The (101) face of Ta₅Mo₄Pt (No. 123) (t_film = 9.5 Å) was studied in DFT-HSE06, where its work function equals 3.60 eV.